First-principles data

crystal	symmetry	functional	remark	result
monoclinic CuInMgTe3	Cm, No. 8	r²SCAN+rVV10	no self-trapped carrier was found	hole self-trapping energy 0.00 eV
Sr16LaY7Ta8O48	I4/m	r²SCAN with spin-orbit coupling	-	share of Rashba's pattern in the conduction edge's spins in r2SCAN 0.00 %; valley splitting of the valence edge in r2SCAN 0.000 meV